the reaction Ru(cymene)(tmm)* → Ru(tmm)* + cymene* on Ru(0001) precovered with 10.1 H per nm² (1.59 nm² cell, cymene: p-cymene, tmm: trimethylenemethane) was studied in r2SCAN+rVV10//rev-vdW-DF2 (remark: the same calculation in rev-vdW-DF2 missed its lab check on clean surfaces' barriers; the search may have missed a lower arrangement of the layer; DFT didn't follow the whole path), where its reaction barrier measured from the adsorbed reactant equals 1.02 eV. Within optB88-vdW//rev-vdW-DF2, the reaction Ni(tmeda)Cl2* → Ni(CH3N(CH3)CH2CHN(CH3)CH3)Cl2* + H* on Al/Ni-terminated NiAl(110) precovered with 3.0 CH3CH(CH2)CH3 per nm² (1.64 nm² cell, tmeda: tetramethylethylenediamine) (remark: the same calculation in rev-vdW-DF2 missed its lab check on clean surfaces' barriers; the layer rearranges into a higher form than its reference, and a lower one may exist) is found to have a reaction barrier measured from the adsorbed reactant of 2.60 eV, an apparent activation energy relative to the gas-phase reactant of 1.00 eV and an E_TS(covered) − E_TS(clean), both relative to the gas phase of 0.49 eV. the decomposition of surface-bound CHCCHO to surface-bound CHCCH and oxygen adatom on Rh(100) was studied in RPBE//rev-vdW-DF2, where its reaction barrier measured from the adsorbed reactant equals 1.15 eV and its apparent activation energy relative to the gas-phase reactant equals -1.54 eV. the splitting of surface-bound SiF into adsorbed fluorine and silicon atoms on Pt(111) was studied in r2SCAN+rVV10//rev-vdW-DF2 (remark: the same calculation in rev-vdW-DF2 missed its lab check; the saddle has no imaginary mode on a rigid slab; the top lies below the separated reactants or products), where its reaction barrier measured from the adsorbed reactant equals 2.58 eV. Within rev-vdW-DF2, the reaction Al(CH3)3* → Al(CH3)2* + CH3* on Al-terminated γ-TiAl(110) precovered with 17.5 Al per nm² (1.37 nm² cell) (remark: this method missed its lab check on clean surfaces' barriers; an adsorbed state may be short-lived) is found to have a reaction barrier measured from the adsorbed reactant of 0.06 eV and a reverse activation barrier from the separately adsorbed products of 0.14 eV. the reaction Al(CH3CH(CH2)CH3)3* → Al(CH3CH(CH2)CH3)2* + CH3CH(CH2)CH3* on Al-terminated RuAl(100) precovered with 6.2 CO per nm² (cell cross-section 1.61 nm^2) was studied in RPBE//rev-vdW-DF2 (remark: the layer rearranges into a higher form than its reference, and a lower one may exist; an adsorbed state may be short-lived; the barrier may be far too high, as the path may not begin at the reactant's lowest pose; only an estimate, as no saddle converged; the reactant is unbound in this method, so this means little), where its reaction barrier measured from the adsorbed reactant equals 1.39 eV. the reaction IrO(acac)* → IrO* + acac* on Ir(100) (acac: acetylacetonate) was studied in optB88-vdW//rev-vdW-DF2 (remark: the same calculation in rev-vdW-DF2 missed its lab check; the barrier may be too low, as DFT didn't follow the whole path), where its reaction barrier measured from the adsorbed reactant equals 0.95 eV. the surface dissociation step SiF3CH3* + * → SiF2CH3* + F* on Si/Ti-terminated Ti5Si3(0001) was studied in RPBE//rev-vdW-DF2 (remark: the program warned about an electronic state), where its reaction barrier measured from the adsorbed reactant equals 0.01 eV and its apparent activation energy relative to the gas-phase reactant equals -0.38 eV.